First-principles data

formula  symmetry  method  remark  energy of mixing from Zr2InAl and Sc2InAl in the P4/mmm structure [meV/atom]
Al₂In₂Sc₃Zr  I4mm  TPSS  doubtful: it includes the strain energy of another functional's geometry  11.33